Crystal, Space group, Case, Method, Remark, Result
P replacing In near the interface between pseudomorphic In₀.₅Ga₀.₅As and the InP(001) substrate, -, "depth 6.8 Å in InP from interface 1, 4 P nearest neighbours", r2SCAN, one site in one model; one charge is only metastable; the same calculation in HSE06 missed its lab check, transition level above valence band of In0.5Ga0.5As (+2/+1) 0.23 eV; transition level above valence band of In0.5Ga0.5As (+1/0) 0.40 eV; transition level above valence band of In0.5Ga0.5As (0/-1) 0.97 eV
amorphous In-Ga-Zn-O (In:Ga:Zn = 3:1:1), -, "O atom (bonded to 2 In and 3 Zn; to 2 In and 2 Zn without the defect; 3.58 Å from the defect) at interstitial H (charge -1; as H on metal; nearest metals Zn at 1.7 Å, In at 1.8 Å, Zn at 2.8 Å, Ga at 3.1 Å and In at 3.2 Å)", r2SCAN, such values missed their lab check; a learned potential made the glass; usually not the lowest form at this charge, quadrupole coupling C_Q of ¹⁷O 2.73 MHz; field-gradient asymmetry η 0.78
hydroxylated (101) face of α-cristobalite SiO₂ with 4.9 OH nm⁻² present as single silanols, -, "band of the Ga-O stretch of O bonded to Ga and Hf (the higher in wavenumber of 2 such; one mode per cell) at the reacting site after the step Hf-O-H* + GaMe3 → Hf-O-GaMe2* + CH4 (earlier: HfCl4 binds at O-H and loses Cl as HCl, then H2O replaces the grafted group's Cl with OH, releasing HCl (three times)), A_cell = 1.6 nm²", PBEsol, the product may have lower forms, mean length of the stretching bonds 1.926 Å
tetragonal rutile SnO₂, -, "Rh_Sn, charge +1, spin 1, about D2h symmetry, nucleus: Sn with 6 O at 2.05 to 2.14 Å, 3.72 Å from the atom with the most spin, mean of 4 alike", DD-PBE0 on HSE06 geometries, -, net spin on the atom (in its Voronoi cell) 0.000 electrons
cubic Y₂O₃, -, "(Si_Y + N_O) complex, charge 0, C1 symmetry, local vibrational mode: the 4th highest of 4, mainly a stretch of O-Si", r2SCAN, "its lab check passed, but had no case like this", isotope shift of the harmonic wavenumber (¹⁵N in place of ¹⁴N at the defect's N) -1.0 cm-1; isotope shift of the harmonic wavenumber (³⁰Si in place of ²⁸Si at the defect's Si) -6.1 cm-1; isotope shift of the harmonic wavenumber (¹⁸O in place of ¹⁶O at an O 1.73 Å from the defect's Si) -12.1 cm-1
rutile GeO₂, -, "Co_Ge, net magnetization 1 μB (q = 0), 0 μB (q = -1)", HSE06, -, transition level above valence band (0/-1) 1.15 eV; transition level below conduction band (0/-1) 2.62 eV
"first transition state in the aqueous oxidation of the Ge-Si bond of GeH2-Si on an edge of a ten-atom cage cut from silicon and capped with H, as on a (100) face, with Si elsewhere (a cluster model of SiGe) by peracetic acid", -, "3 further explicit waters, etchant at 1 mol/L, multistep oxidation; at this point: Si-O forms", B3LYP-D4/C-PCM, -, Ge-Si distance (bond to the leaving group) 2.401 Å; magnitude of the imaginary frequency 59 cm-1
a-GaZnO (Ga:Zn = 1:1), -, "O atom (bonded to 1 Ga and 3 Zn; 3.46 Å from the defect) at an O vacancy holding one H (charge -1; as H on metal; the missing O was bonded to 1 Ga and 3 Zn; nearest metals Zn at 1.7 Å, Ga at 1.7 Å, Zn at 1.8 Å, Zn at 2.1 Å and Zn at 3.7 Å)", r2SCAN, "not checked against measurements; a learned potential made the glass; it may ionize in a larger cell; metals trap two of the electrons; without the cell's charged background, about 0.2 eV higher per unit of positive charge; with the core hole its sign may differ", initial-state O 1s binding-energy shift (relative to its element's mean in the defect-free film) -0.27 eV; initial-state O 1s binding-energy shift (relative to the same atom without the defect) -0.34 eV
homogeneous gas-phase protolytic reaction between RuOF₄ and CH₃OH producing RuO(CH₃O)F₃ and HF, -, -, ωB97X-D3(BJ), -, reaction entropy at 298 K and 1 bar -13.7 J/(mol K); zero-point contribution to the reaction enthalpy -4.8 kJ/mol
HfZrO₄, "Pc, #7", "(W_Hf + Si_Hf) complex, chemically ordered alloy, most stable configuration at every charge state", r2SCAN, the supercell may bias an open shell's anisotropy; not checked against measurements, lowest principal value of the elastic dipole (positive if it expands the crystal) (charge 0) -9.7 eV; middle principal value of the elastic dipole (positive if it expands the crystal) (charge 0) 0.5 eV; highest principal value of the elastic dipole (positive if it expands the crystal) (charge 0) 8.4 eV
"cubic (zinc-blende) ZnS(110) with H₂S adsorbed two-thirds molecularly and one-third dissociatively as SH and H, at one molecule per surface Zn site", -, "band of the bend of SH bonded to three Zn (the higher in wavenumber of 2 such; one mode per cell) at the reacting site after the step S-H* + HfCl4 → S-HfCl3* + HCl, A_cell = 1.2 nm²", rev-vdW-DF2, not checked against measurements; the product may have lower forms, "infrared intensity (per cell, field normal to the surface) 1.1 km/mol"
Ir(111)-supported Fe6 cluster, -, most stable flat-lying geometry, r2SCAN+rVV10, the program warned about an electronic state; its magnetic state differs between methods, shortest Fe-Fe distance within the cluster 2.52 Å; shortest distance to a surface Ir atom 2.45 Å; net Bader charge on the cluster 2.69 e; net Hirshfeld spin moment on the cluster 21.0 μB; adhesion energy against the free cluster frozen in this shape (positive if bound) 18.38 eV